gas-phase ion-pair formation e⁻ + Sn(vinyl) → Sn⁺ + C2H3⁻ + e⁻ by CCSD(T)//ωB97X-D3(BJ) (remark: not checked against measurements) → thermochemical threshold energy at 0 K 9.10 eV